Calculated properties

Mg6TiO8 (Fm-3m, cubic) by HSE06 hybrid DFT → ΔHf -2.87 eV/atom
LaHfSbO6 (P312, trigonal) by HSE06 hybrid DFT → ΔHf -2.80 eV/atom